Relaxed structures from a DFT study of these cases:
- C on O's site with added H near the interface of amorphous Al2O3 on amorphous InGaZnO4
- C on O's site near the interface of amorphous Al2O3 on amorphous InGaZnO4

They can include metastable forms and reference structures, such as a clean host or a free molecule. Learned potentials proposed many of the starting structures, and made any amorphous part.

A periodic cell (Al52CGa20HIn20O157Zn20, charge +2, net moment 1 μB), relaxed in r2SCAN:
271
Lattice="11 0 0 0 11 0 0 0 25.6374" pbc="T T T"
O 0.264 9.872 0.239
Ga 8.27 3.724 0.303
O 7.53 9.434 0.251
In 2.549 3.904 0.443
Zn 6.913 0.216 0.683
Zn 3.527 0.518 0.708
O 5.649 7.16 0.689
In 9.385 9.047 1.037
Ga 5.655 5.265 1.077
In 10.883 6.098 1.068
In 3.538 7.46 1.132
O 5.787 3.201 1.161
O 8.935 5.274 1.163
O 1.355 7.652 1.175
O 3.788 5.322 1.385
O 9.069 2.629 1.591
Zn 10.962 2.831 1.604
O 0.396 0.921 1.735
O 3.024 2.166 1.715
O 3.289 9.837 1.697
Zn 1.422 9.586 1.833
O 0.968 4.418 2.058
O 5.783 0.255 2.377
O 8.764 10.564 2.431
Ga 5.699 2.088 2.548
O 9.702 7.479 2.518
O 6.381 5.538 2.848
Zn 8.436 5.837 3
Ga 10.338 0.249 3.066
O 4.235 7.668 3.149
Ga 2.804 2.043 3.512
Zn 8.803 2.872 3.461
O 0.373 9.657 3.492
In 4.237 9.861 3.547
Ga 1.636 4.848 3.687
O 7.098 2.116 3.775
O 4.563 2.695 3.904
O 1.103 6.579 3.939
Zn 5.003 4.683 3.971
Ga 10.752 7.872 3.981
In 7.38 10.884 4.102
In 6.046 7.32 4.257
O 2.903 0.441 4.421
O 10.069 1.461 4.41
O 9.472 4.428 4.393
O 1.593 3.124 4.46
Zn 2.932 7.111 4.498
O 6.002 9.383 4.492
O 3.232 5.149 4.667
O 7.976 6.854 4.871
Zn 1.485 10.083 5.05
O 2.987 8.894 5.208
Ga 5.925 2.454 5.43
Zn 10.839 3.26 5.443
O 8.798 10.003 5.409
O 6.255 4.287 5.462
O 10.688 7.997 5.779
O 6.789 0.917 5.927
In 8.254 5.014 5.994
O 5.037 6.854 6.086
In 9.777 0.553 6.4
Zn 3.15 0.845 6.43
In 2.765 3.901 6.469
O 4.392 2.363 6.551
In 8.704 8.243 6.588
O 0.66 10.618 6.663
O 0.793 4.637 6.805
Zn 0.279 6.474 6.855
O 9.776 2.626 6.968
In 3.978 8.353 7.003
O 1.803 2.114 7.237
Zn 5.64 5.413 7.321
O 4.309 10.479 7.3
O 9.304 6.318 7.386
O 1.837 7.635 7.617
O 7.011 8.765 7.741
In 6.532 10.818 7.654
O 7.377 4.363 7.794
Ga 0.88 9.237 7.871
O 4.053 4.493 7.998
O 8.591 0.358 8.142
In 8.208 2.528 8.514
Ga 4.651 2.742 8.472
O 6.231 1.786 8.606
In 0.267 3.349 8.556
O 10.212 8.959 8.619
Zn 1.666 0.979 8.871
Zn 8.393 5.553 9.03
O 4.129 8.391 9.135
O 2.035 10.087 9.069
O 5.992 6.191 9.185
Ga 3.942 10.356 9.176
O 3.585 1.351 9.453
Zn 2.385 7.307 9.502
O 10.967 1.426 9.565
O 9.466 3.922 9.582
In 6.305 8.205 9.678
O 5.778 10.361 9.781
O 1.84 3.66 9.933
In 9.599 10.975 9.989
Ga 10.113 7.836 10.127
O 8.382 7.11 10.239
O 4.868 3.415 10.296
O 0.617 6.798 10.33
Ga 4.955 5.227 10.362
Zn 6.237 1.214 10.559
O 8.17 1.492 10.551
O 3.344 6.229 10.823
Ga 3.185 2.665 10.9
H 2.954 10.149 10.95
O 9.881 9.354 11.249
In 1.418 5.089 11.517
In 9.287 2.889 11.609
O 2.317 0.846 11.867
C 2.85 10.591 11.947
O 5.711 5.93 11.956
Zn 7.715 6.279 11.975
O 5.571 8.61 12.063
O 5.254 1.27 12.212
O 10.971 3.761 12.249
Ga 4.364 7.147 12.16
O 2.966 3.764 12.354
O 8.153 4.491 12.352
Zn 4.902 10.422 12.603
O 10.125 1.103 12.707
Ga 9.788 8.967 13.04
Ga 0.905 1.219 13.118
O 8.223 7.853 13.116
O 0.533 8.287 13.34
O 3.213 7.629 13.425
Ga 2.187 9.318 13.395
O 0.988 5.531 13.636
Ga 5.984 2.02 13.704
O 7.811 2.199 13.823
Ga 6.63 8.493 13.754
Zn 3.959 4.231 13.85
O 5.843 3.826 13.98
Al 0.106 4.042 14.032
Al 7.756 4.071 14.016
O 6.249 10.259 14.098
O 1.23 10.774 14.178
O 1.069 2.575 14.284
Al 0.701 6.977 14.526
O 9.435 9.926 14.539
In 9.303 1.035 14.766
O 9.469 3.944 14.8
O 7.43 5.609 14.969
O 3.083 9.337 15.134
O 4.068 5.767 15.236
O 5.707 7.654 15.201
Al 3.609 7.601 15.318
O 5.306 1.468 15.394
O 10.188 7.202 15.409
O 3.119 3.481 15.716
O 1.947 6.879 15.735
Al 6.182 10.96 15.726
Al 5.787 5.736 15.752
Al 1.896 10.457 15.822
Al 8.659 6.463 15.96
Al 9.829 8.936 15.954
Al 1.363 2.539 16.064
O 0.684 4.293 16.073
Al 2.388 5.134 16.067
O 7.835 0.306 16.243
O 2.268 1.066 16.342
O 8.217 8.208 16.349
O 10.514 1.916 16.363
Al 4.595 2.778 16.434
O 0.387 9.642 16.465
Al 9.782 3.597 16.632
O 5.709 4.149 16.721
O 5.519 9.754 16.809
Al 6.534 8.23 16.939
O 8.04 2.839 17.195
O 8.905 5.173 17.161
O 6.601 6.406 17.343
O 3.924 7.688 17.276
Al 7.245 4.37 17.58
O 2.672 10.173 17.69
Al 7.892 1.187 17.777
O 2.501 5.241 17.832
Al 4.156 9.329 17.845
O 4.264 2.002 17.957
O 1.503 2.617 18.061
Al 2.604 1.1 18.179
Al 0.914 9.579 18.177
Al 2.719 6.899 18.345
O 10.279 3.523 18.472
O 6.462 0.566 18.635
Al 1.135 4.339 18.635
O 1.354 7.947 18.617
Al 10.868 1.828 18.716
O 6.75 8.518 18.717
O 10.181 9.108 18.711
O 9.31 0.853 18.773
O 0.855 0.242 18.863
O 0.088 5.757 18.906
Al 7.181 6.793 19.14
Al 9.425 5.048 19.217
O 7.434 4.745 19.304
Al 10.655 7.442 19.331
O 8.912 6.825 19.355
Al 5.105 1.538 19.482
O 4.526 9.356 19.629
Al 9.442 10.347 19.706
Al 6.358 9.984 19.789
O 3.321 0.906 19.895
O 3.454 6.745 19.947
O 1.877 4.253 20.334
O 5.939 6.4 20.357
O 0.429 1.938 20.485
O 5.977 2.81 20.471
O 7.949 10.224 20.539
Al 0.946 0.214 20.762
Al 6.141 4.632 20.779
Al 4.826 7.77 20.751
O 5.544 0.361 20.881
O 9.745 4.691 20.944
O 2.039 9.768 20.866
Al 3.738 10.486 20.95
Al 2.941 5.485 21.061
O 0.069 7.469 21.055
O 10.401 10.423 21.137
Al 1.31 3.02 21.48
O 6.171 8.789 21.47
O 4.367 4.581 21.64
Al 6.58 1.653 21.823
Al 0.034 5.767 21.829
Al 1.643 8.165 21.785
O 3.588 8.226 22.029
O 1.811 6.271 22.165
Al 7.563 9.617 22.151
O 8.246 2.325 22.263
O 7.165 4.843 22.305
Al 8.846 4.176 22.388
O 2.685 2.454 22.508
O 0.985 0.47 22.579
O 0.422 3.974 22.63
O 3.854 10.927 22.767
Al 4.138 3.37 22.907
Al 10.588 10.232 22.903
O 6.966 0.097 23.038
O 9.031 9.065 23.005
O 5.595 2.389 23.139
O 9.75 5.907 23.103
Al 2.466 0.853 23.327
O 0.756 8.85 23.294
Al 6.556 5.737 23.715
O 4.999 6.417 23.656
Al 9.241 7.441 23.748
Al 4.112 7.885 23.659
Al 5.325 10.805 23.757
Al 8.669 1.686 23.879
O 9.975 0.508 24.224
O 9.296 3.511 24.224
O 7.553 7.138 24.219
Al 0.078 3.902 24.313
O 5.327 9.103 24.271
O 4.042 3.462 24.683
O 2.813 8.029 24.821
O 2.15 0.511 24.99
Al 5.692 2.616 25.017
Al 1.03 8.364 25.015
O 6.679 4.59 25.111
O 7.474 1.929 25.196
O 0.971 5.139 25.163
O 10.24 7.635 25.22
Al 6.511 8.183 25.217
O 5.167 0.788 25.252
O 0.603 2.556 25.335
Al 0.435 0.709 25.495

A periodic cell (Al52CGa20HIn20O157Zn20, charge +1), relaxed in r2SCAN:
271
Lattice="11 0 0 0 11 0 0 0 25.6374" pbc="T T T"
O 7.529 9.432 0.247
O 0.267 9.875 0.238
Ga 8.28 3.732 0.304
In 2.553 3.899 0.469
Zn 6.926 0.216 0.723
Zn 3.538 0.517 0.731
O 5.643 7.16 0.703
In 9.382 9.051 1.041
Ga 5.655 5.263 1.091
In 10.88 6.097 1.086
O 5.781 3.203 1.172
O 8.919 5.293 1.16
In 3.528 7.458 1.17
O 1.349 7.66 1.181
O 3.791 5.319 1.402
O 9.09 2.647 1.588
Zn 10.988 2.845 1.637
O 0.385 0.923 1.74
O 3.029 2.16 1.745
O 3.282 9.839 1.728
Zn 1.411 9.597 1.844
O 0.973 4.45 2.089
O 5.763 0.279 2.388
O 8.729 10.585 2.411
O 9.684 7.484 2.522
Ga 5.67 2.111 2.578
O 6.353 5.54 2.867
Zn 8.403 5.848 3.009
Ga 10.301 0.265 3.063
O 4.184 7.654 3.199
Zn 8.76 2.898 3.447
O 0.347 9.678 3.49
Ga 2.776 2.047 3.551
In 4.188 9.866 3.604
O 7.071 2.145 3.8
Ga 1.603 4.86 3.76
O 4.53 2.713 3.936
O 1.109 6.615 3.946
Zn 4.938 4.708 3.987
Ga 10.743 7.885 3.977
In 7.32 10.921 4.107
In 5.989 7.323 4.307
O 10.021 1.489 4.396
O 1.523 3.105 4.421
O 9.41 4.474 4.362
O 2.893 0.462 4.483
O 5.975 9.385 4.486
Zn 2.925 7.11 4.617
O 3.188 5.139 4.768
O 7.915 6.874 4.906
Zn 1.462 10.109 5.059
O 2.962 8.921 5.263
Zn 10.806 3.294 5.401
O 8.737 10.056 5.403
Ga 5.821 2.496 5.48
O 6.195 4.325 5.475
O 10.611 8.029 5.763
O 6.601 0.902 5.909
In 8.231 5.025 6.008
O 4.94 6.923 6.152
In 9.729 0.607 6.383
Zn 3.066 0.887 6.572
O 4.312 2.451 6.648
In 8.642 8.283 6.575
O 0.589 10.669 6.626
In 2.705 3.985 6.688
O 0.726 4.722 6.654
O 9.681 2.72 6.922
Zn 0.228 6.556 6.877
In 3.92 8.453 7.115
O 1.739 2.172 7.319
Zn 5.622 5.475 7.325
O 9.251 6.36 7.413
O 4.213 10.54 7.481
O 1.759 7.746 7.648
O 6.95 8.798 7.745
In 6.426 10.84 7.676
O 7.308 4.398 7.783
Ga 0.835 9.377 7.922
O 8.537 0.416 8.106
O 4.105 4.562 8.169
In 8.138 2.558 8.522
In 0.096 3.477 8.494
O 6.202 1.784 8.61
Ga 4.63 2.759 8.585
O 10.146 9.043 8.628
Zn 8.27 5.604 9.05
Zn 1.679 1.262 9.143
O 1.915 10.289 9.092
O 5.989 6.242 9.239
O 4.036 8.435 9.258
Zn 2.266 7.302 9.514
Ga 3.82 10.376 9.478
O 3.611 1.429 9.597
O 10.87 1.565 9.621
O 1.692 4.041 9.589
O 9.316 3.967 9.6
In 6.309 8.254 9.717
O 5.785 10.376 9.846
In 9.61 10.982 9.927
Ga 10.053 7.874 10.126
Ga 4.834 5.208 10.245
O 8.321 7.155 10.266
O 5.031 3.407 10.369
O 0.541 6.856 10.351
Zn 6.311 1.167 10.561
O 8.183 1.464 10.562
O 3.3 6.236 10.778
H 2.31 9.954 11.063
O 9.844 9.39 11.244
Ga 3.705 2.328 11.363
In 1.428 4.981 11.41
In 9.332 2.852 11.58
C 2.931 10.48 11.797
O 2.414 0.875 11.878
O 5.558 5.794 12.031
Zn 7.672 6.248 11.988
Ga 4.345 7.185 12.046
O 5.685 8.508 11.968
O 5.209 1.367 12.196
O 0.079 3.591 12.215
O 3.077 3.762 12.308
O 8.231 4.493 12.357
Zn 4.838 10.343 12.399
O 10.16 1.057 12.716
Ga 9.82 8.962 13.022
Ga 0.962 1.208 13.059
O 8.249 7.828 13.119
O 0.563 8.288 13.318
Ga 2.233 9.334 13.349
Zn 4.354 4.631 13.412
O 3.27 7.632 13.385
O 0.944 5.503 13.519
Ga 6.023 2.001 13.735
Ga 6.65 8.496 13.707
O 7.848 2.143 13.779
O 5.958 3.801 14.009
Al 0.166 3.983 13.997
Al 7.832 4.034 14.008
O 6.177 10.264 13.987
O 1.265 10.762 14.152
O 1.115 2.522 14.288
Al 0.734 6.936 14.448
O 9.454 9.897 14.535
In 9.369 1.014 14.75
O 9.521 3.867 14.774
O 7.491 5.581 14.965
O 3.106 9.303 15.127
O 4.149 5.737 15.16
O 5.772 7.652 15.178
Al 3.647 7.573 15.268
O 5.312 1.447 15.38
O 10.242 7.164 15.381
O 1.999 6.809 15.642
Al 5.845 5.713 15.748
Al 6.174 10.923 15.654
O 3.112 3.44 15.803
Al 1.917 10.429 15.789
Al 8.714 6.44 15.948
Al 9.884 8.895 15.923
O 0.701 4.271 16.041
Al 2.449 5.083 16.024
Al 1.444 2.525 16.055
O 7.824 0.282 16.187
O 2.294 1.019 16.349
O 10.559 1.878 16.391
Al 4.608 2.773 16.42
O 8.285 8.177 16.362
O 0.422 9.614 16.457
Al 9.848 3.574 16.611
O 5.745 4.131 16.723
O 5.553 9.73 16.779
Al 6.59 8.218 16.915
O 8.945 5.141 17.145
O 8.078 2.801 17.174
O 3.946 7.655 17.249
O 6.635 6.398 17.329
Al 7.291 4.325 17.567
Al 7.911 1.143 17.735
O 2.708 10.14 17.704
O 2.515 5.233 17.805
Al 4.191 9.295 17.82
O 4.309 1.968 17.946
O 1.539 2.593 18.064
Al 2.64 1.072 18.17
Al 0.95 9.557 18.169
Al 2.749 6.877 18.33
O 10.313 3.504 18.463
O 6.497 0.535 18.633
Al 1.171 4.316 18.622
O 1.38 7.918 18.6
O 9.329 0.816 18.743
Al 10.895 1.797 18.668
O 6.782 8.504 18.7
O 10.219 9.087 18.72
O 0.881 0.217 18.858
O 0.119 5.731 18.918
Al 7.206 6.772 19.118
Al 9.456 5.021 19.209
O 7.461 4.718 19.29
O 8.939 6.799 19.339
Al 10.684 7.421 19.323
Al 5.137 1.514 19.47
O 4.556 9.332 19.619
Al 9.467 10.328 19.699
Al 6.387 9.965 19.776
O 3.349 0.89 19.892
O 3.478 6.726 19.94
O 1.903 4.234 20.33
O 5.964 6.382 20.34
O 0.444 1.921 20.47
O 5.995 2.793 20.473
O 7.974 10.199 20.538
Al 4.848 7.752 20.746
Al 0.964 0.202 20.753
Al 6.163 4.616 20.77
O 5.568 0.341 20.877
O 9.759 4.676 20.945
O 2.062 9.754 20.867
Al 3.762 10.472 20.942
Al 2.959 5.47 21.056
O 0.088 7.458 21.052
O 10.419 10.413 21.137
Al 1.32 3.003 21.471
O 6.193 8.765 21.47
O 4.387 4.572 21.643
Al 6.588 1.64 21.829
Al 0.048 5.757 21.824
Al 1.66 8.154 21.785
O 3.607 8.205 22.03
O 1.827 6.256 22.16
Al 7.577 9.606 22.15
O 8.254 2.317 22.272
O 7.178 4.836 22.305
Al 8.858 4.167 22.389
O 2.697 2.443 22.507
O 1.004 0.458 22.577
O 0.439 3.961 22.632
O 3.871 10.916 22.767
Al 4.146 3.363 22.914
Al 10.605 10.227 22.902
O 6.974 0.085 23.04
O 9.045 9.058 23.01
O 5.603 2.381 23.146
O 9.763 5.905 23.1
Al 2.482 0.843 23.33
O 0.771 8.84 23.297
Al 6.565 5.726 23.717
O 5.008 6.405 23.665
Al 4.117 7.871 23.668
Al 9.249 7.434 23.755
Al 5.337 10.795 23.769
Al 8.678 1.685 23.889
O 9.99 0.512 24.222
O 9.31 3.51 24.225
O 7.56 7.13 24.226
Al 0.095 3.899 24.318
O 5.331 9.091 24.274
O 4.043 3.453 24.692
O 2.821 8.019 24.836
O 2.162 0.512 24.998
Al 5.697 2.609 25.029
Al 1.037 8.36 25.025
O 6.682 4.582 25.115
O 7.482 1.929 25.206
O 0.974 5.139 25.176
O 10.245 7.634 25.226
Al 6.512 8.173 25.225
O 5.175 0.78 25.262
O 0.616 2.56 25.35
Al 0.444 0.714 25.504

A periodic cell (Al52CGa20HIn20O157Zn20, net moment 1 μB), relaxed in r2SCAN:
271
Lattice="11 0 0 0 11 0 0 0 25.6374" pbc="T T T"
O 7.575 9.485 0.224
O 0.286 9.926 0.246
Ga 8.295 3.768 0.322
In 2.568 3.955 0.489
Zn 6.953 0.263 0.669
Zn 3.558 0.542 0.68
O 5.702 7.192 0.666
Ga 5.691 5.304 1.083
O 8.955 5.346 1.11
In 3.567 7.505 1.087
O 1.383 7.722 1.142
In 9.415 9.091 1.059
O 5.855 3.232 1.176
In 10.941 6.149 1.18
O 3.837 5.383 1.317
O 3.095 2.214 1.627
O 9.091 2.672 1.6
Zn 10.994 2.902 1.649
O 3.358 9.798 1.568
O 0.417 0.981 1.744
Zn 1.481 9.647 1.844
O 0.93 4.485 2.19
O 5.833 0.289 2.336
O 9.664 7.55 2.55
O 8.807 10.608 2.451
Ga 5.81 2.119 2.576
O 6.384 5.546 2.872
Zn 8.447 5.826 2.98
Ga 10.381 0.298 3.087
O 4.276 7.681 3.101
Ga 2.849 2.027 3.42
Zn 8.862 2.871 3.504
O 0.42 9.732 3.502
In 4.29 9.863 3.462
O 7.17 2.084 3.825
O 1.073 6.716 3.754
O 4.598 2.673 3.893
Zn 4.977 4.684 3.977
Ga 1.346 4.863 3.987
Ga 10.759 7.99 3.987
O 2.923 0.347 4.087
In 7.382 10.913 4.119
O 1.627 2.986 4.347
O 9.358 4.543 4.256
Zn 2.89 7.117 4.345
In 6.025 7.307 4.293
O 6.041 9.37 4.428
O 10.104 1.464 4.48
O 3.204 5.169 4.599
O 7.927 6.866 4.982
Zn 1.643 10.231 5.027
O 2.989 8.862 5.15
O 8.775 10.035 5.442
Ga 5.702 2.403 5.513
O 6.157 4.217 5.535
Zn 0.141 2.912 5.667
O 10.656 8.111 5.794
O 6.561 0.861 5.928
O 0.847 4.858 5.907
In 8.275 4.959 5.959
O 5.031 6.822 6.116
In 2.794 4.024 6.419
In 9.763 0.518 6.464
O 4.139 2.314 6.613
In 8.657 8.218 6.582
Zn 0.26 6.479 6.719
O 0.801 10.726 6.693
O 9.732 2.595 7.033
In 3.912 8.337 6.959
Zn 2.722 0.881 7.219
O 1.504 2.484 7.186
Zn 5.649 5.374 7.332
O 9.384 6.265 7.375
O 4.135 10.405 7.43
O 1.744 7.605 7.545
O 6.984 8.759 7.717
In 6.327 10.794 7.667
O 7.421 4.387 7.783
Ga 0.768 9.214 7.794
O 8.426 0.379 8.113
O 4.018 4.495 8.079
In 8.086 2.521 8.507
Ga 4.416 2.659 8.565
O 10.068 8.981 8.552
O 6.081 1.836 8.652
In 0.24 2.982 8.808
Zn 8.521 5.48 9.017
O 4.186 8.282 9.062
O 3.315 1.169 9.192
O 5.96 6.083 9.235
O 1.871 9.699 9.23
Ga 3.881 10.177 9.423
Zn 2.25 7.463 9.461
O 10.965 1.064 9.568
O 9.435 3.781 9.643
In 6.306 8.12 9.609
O 5.822 10.318 9.793
In 9.347 10.891 9.948
O 1.689 3.884 9.976
Ga 9.995 7.869 10.086
Zn 1.633 0.367 10.187
Ga 4.69 5.204 10.213
O 8.317 7.047 10.211
O 0.49 6.873 10.324
O 4.55 3.36 10.38
Zn 6.141 1.208 10.555
O 8.081 1.479 10.568
O 3.228 6.344 10.725
Ga 2.872 2.96 11.138
H 2.863 8.818 11.093
O 9.772 9.341 11.251
In 1.185 5.283 11.564
C 3.202 9.742 11.573
O 2.11 1.409 11.703
In 9.183 2.82 11.723
O 5.482 5.749 11.979
Zn 7.571 6.25 11.95
Ga 4.316 7.2 12.033
O 5.753 8.428 11.993
O 5.259 1.223 12.234
O 10.938 3.678 12.259
O 8.125 4.511 12.398
Zn 4.945 10.332 12.381
O 2.828 4.197 12.493
O 10.097 1.07 12.769
Ga 0.906 1.315 13.062
Ga 9.784 8.953 13.058
O 8.259 7.779 13.155
Ga 2.265 9.279 13.294
Zn 4.338 4.705 13.45
O 3.262 7.504 13.439
O 0.542 8.331 13.384
O 0.613 5.635 13.605
Ga 5.969 1.996 13.697
O 7.812 2.182 13.786
Ga 6.658 8.449 13.756
Al 0.048 4.034 14.042
O 6.223 10.208 14.046
O 1.423 10.822 14.003
O 5.889 3.796 14.051
Al 7.753 4.063 14.063
O 0.993 2.576 14.344
Al 0.658 7.026 14.588
O 9.445 9.927 14.558
In 9.324 1.055 14.792
O 9.438 3.871 14.845
O 7.444 5.606 15.017
O 3.089 9.291 15.092
O 5.725 7.641 15.22
O 4.12 5.734 15.268
Al 3.637 7.564 15.286
O 5.316 1.451 15.386
O 10.201 7.247 15.544
O 1.979 6.817 15.691
Al 1.922 10.472 15.699
Al 6.181 10.932 15.668
O 3.08 3.443 15.823
Al 5.809 5.727 15.819
Al 8.651 6.493 16.014
Al 9.819 8.978 16.01
Al 1.406 2.562 16.087
O 0.668 4.308 16.109
Al 2.446 5.093 16.066
O 7.826 0.305 16.223
O 2.246 1.042 16.332
Al 4.596 2.779 16.41
O 8.194 8.242 16.358
O 0.425 9.689 16.399
O 10.524 1.902 16.457
Al 9.814 3.604 16.661
O 5.726 4.137 16.771
O 5.526 9.763 16.797
Al 6.518 8.237 16.94
O 8.056 2.826 17.221
O 8.911 5.171 17.186
O 3.943 7.69 17.274
O 6.622 6.416 17.369
Al 7.267 4.344 17.616
O 2.704 10.181 17.689
Al 7.892 1.169 17.768
O 2.519 5.253 17.84
Al 4.173 9.334 17.841
O 4.289 1.969 17.936
O 1.528 2.617 18.072
Al 0.954 9.604 18.111
Al 2.623 1.089 18.158
Al 2.733 6.909 18.337
O 10.297 3.537 18.496
O 6.477 0.555 18.643
Al 1.147 4.346 18.622
O 1.365 7.967 18.569
O 10.187 9.118 18.625
Al 10.876 1.823 18.66
O 6.751 8.526 18.717
O 0.863 0.24 18.843
O 9.313 0.842 18.762
O 0.102 5.774 18.889
Al 7.196 6.807 19.147
Al 9.446 5.066 19.222
O 7.459 4.756 19.328
Al 10.682 7.46 19.297
O 8.931 6.849 19.35
Al 5.115 1.537 19.474
O 4.542 9.366 19.627
Al 9.466 10.338 19.68
Al 6.374 9.992 19.792
O 3.329 0.912 19.892
O 3.458 6.766 19.947
O 1.87 4.277 20.337
O 5.945 6.409 20.351
O 0.437 1.948 20.462
O 5.99 2.819 20.459
O 7.977 10.212 20.526
Al 0.964 0.23 20.734
Al 4.84 7.785 20.745
Al 6.151 4.642 20.786
O 5.556 0.371 20.878
O 2.054 9.781 20.855
Al 3.749 10.493 20.95
O 9.771 4.721 20.951
O 0.103 7.492 21.021
Al 2.949 5.499 21.058
O 10.429 10.414 21.11
Al 1.302 3.033 21.476
O 6.194 8.797 21.461
O 4.376 4.592 21.629
Al 6.595 1.671 21.824
Al 0.058 5.798 21.826
Al 1.659 8.194 21.784
O 3.611 8.267 22.013
Al 7.582 9.631 22.146
O 1.831 6.302 22.165
O 8.264 2.354 22.258
O 7.185 4.872 22.301
Al 8.867 4.21 22.395
O 1.001 0.494 22.549
O 2.695 2.479 22.496
O 0.449 4.005 22.647
O 3.863 10.951 22.763
Al 4.146 3.393 22.916
Al 10.605 10.264 22.89
O 6.973 0.114 23.013
O 9.053 9.094 23
O 5.612 2.422 23.128
O 9.781 5.954 23.099
Al 2.472 0.881 23.314
O 0.764 8.878 23.286
O 5.02 6.445 23.607
Al 4.138 7.914 23.641
Al 6.576 5.77 23.713
Al 5.341 10.834 23.749
Al 9.273 7.478 23.77
Al 8.71 1.744 23.88
O 9.999 0.548 24.202
O 9.315 3.558 24.21
O 7.574 7.176 24.199
Al 0.099 3.955 24.339
O 5.353 9.129 24.259
O 4.059 3.494 24.684
O 2.821 8.042 24.771
O 2.153 0.553 24.974
Al 5.713 2.658 25.021
Al 1.043 8.403 25.021
O 6.693 4.616 25.098
O 5.197 0.825 25.229
O 7.503 1.965 25.182
O 0.989 5.17 25.224
O 10.263 7.676 25.236
Al 6.553 8.229 25.212
O 0.591 2.595 25.349
Al 0.449 0.759 25.513
